Within ωB97M-V//ωB97X-D3(BJ), gaseous In(vinyl)2 (name: divinylindium) (remark: not checked against measurements) is found to have an IE_v of 7.02 eV, a first adiabatic ionization energy of 5.93 eV, an electron affinity (vertical) of 1.02 eV, an adiabatic EA of 1.58 eV and a VDE (anion) of 1.90 eV.
gaseous ReI2 (name: rhenium diiodide) was studied in CCSD(T)//ωB97X-D3(BJ) (remark: not checked against measurements), where its IE_v equals 8.41 eV, its first adiabatic ionization energy equals 8.42 eV and its adiabatic EA equals 2.36 eV.
gaseous AlMe2(NMe2) (name: (dimethylamido)dimethylaluminium) was studied in PBE0-D3(BJ)//ωB97X-D3(BJ), where its IE_v equals 8.00 eV.
Within PBE0-D3(BJ)//ωB97X-D3(BJ), gaseous WOBr4 (name: tetrabromooxotungsten) (remark: not checked against measurements) is found to have an IE_v of 9.70 eV, an adiabatic ionization energy (rearranged cation) of 9.25 eV, an electron affinity (vertical) of 3.54 eV, an adiabatic EA of 3.71 eV and a VDE (anion) of 3.84 eV.
gaseous VCp2 (name: bis(cyclopentadienyl)vanadium) was studied in PBE0-D3(BJ)//ωB97X-D3(BJ), where its IE_v equals 6.72 eV and its first adiabatic ionization energy equals 6.63 eV.
gaseous GeMe3F (name: fluorotrimethylgermane) was studied in PBE0-D3(BJ)//ωB97X-D3(BJ) (remark: not checked against measurements), where its IE_v equals 10.38 eV and its first adiabatic ionization energy equals 9.49 eV.
gaseous MoI5 (name: molybdenum pentaiodide) was studied in CCSD(T)//ωB97X-D3(BJ) (remark: not checked against measurements), where its IE_v equals 7.99 eV and its adiabatic EA equals 4.07 eV.
Within B2GP-PLYP-D3(BJ)//ωB97X-D3(BJ), gaseous SbClBr (name: bromochloroantimony) (remark: not checked against measurements) is found to have an IE_v of 8.20 eV, a first adiabatic ionization energy of 8.16 eV and an electron affinity (vertical) of 1.64 eV.
gaseous OF2 (name: oxygen difluoride) was studied in B2GP-PLYP-D3(BJ)//ωB97X-D3(BJ) (remark: not checked against measurements), where its IE_v equals 13.44 eV, its adiabatic electron affinity (AEA) with a strongly stretched anion geometry equals 2.58 eV and its anion VDE (highly stretched anion) equals 4.12 eV.
Within ωB97M-V//ωB97X-D3(BJ), gaseous AlCl2Br (name: bromodichloroaluminium) is found to have an IE_v of 11.29 eV and a first adiabatic ionization energy of 10.85 eV.
gaseous TiCpBr3 (name: tribromo(cyclopentadienyl)titanium) was studied in B2GP-PLYP-D3(BJ)//ωB97X-D3(BJ) (remark: not checked against measurements), where its IE_v equals 9.20 eV, its first adiabatic ionization energy equals 9.24 eV, its electron affinity (vertical) equals 1.54 eV, its adiabatic EA equals 1.99 eV and its VDE (anion) equals 2.21 eV.
gaseous AlHFCl (name: chlorofluorohydridoaluminium) was studied in ωB97M-V//ωB97X-D3(BJ), where its IE_v equals 12.18 eV and its first adiabatic ionization energy equals 11.47 eV.
gaseous Cu(acac)(CO) (name: (acetylacetonato)(carbonyl)copper) was studied in ωB97M-V//ωB97X-D3(BJ) (remark: not checked against measurements), where its IE_v equals 8.27 eV and its first adiabatic ionization energy equals 7.86 eV.
Within r²SCAN-D4//ωB97X-D3(BJ), gaseous FeF2(CO)2 (name: dicarbonyldifluoroiron) (remark: not checked against measurements) is found to have an IE_v of 9.24 eV and an electron affinity (vertical) of 1.24 eV.
gaseous GaF2I (name: difluoroiodogallium) was studied in ωB97M-V//ωB97X-D3(BJ), where its IE_v equals 10.69 eV.
gaseous AlMe(NMe3) (name: methyl(trimethylamine)aluminium) was studied in CCSD(T)//ωB97X-D3(BJ) (remark: not checked against measurements), where its IE_v equals 6.40 eV and its first adiabatic ionization energy equals 6.02 eV.